When HF on Si-terminated Mo<sub>3</sub>Si(110) with 14.8 F atoms per nm² preadsorbed (1.35 nm² cell) is calculated with rev-vdW-DF2 (remark: this method missed its lab check on clean surfaces; the surface itself rearranges; the layer rearranges into a lower form than its reference; may include a further rebuilding of the surface), the adsorption energy E<sub>ads</sub> (negative = bound) is -0.22 eV and the change in adsorption energy relative to the clean surface (positive = weaker binding) is 0.02 eV.
We ran RPBE//rev-vdW-DF2 on Ru(acac)3 adsorbed on Ru(0001) precovered with 5.7 CO per nm² (1.59 nm² cell, acac: acetylacetonate) (remark: the same calculation in rev-vdW-DF2 missed its lab check on clean surfaces) and found that its adsorption energy E<sub>ads</sub> (negative = bound) is 2.27 eV and its change in adsorption energy relative to the clean surface (positive = weaker binding) is 1.22 eV.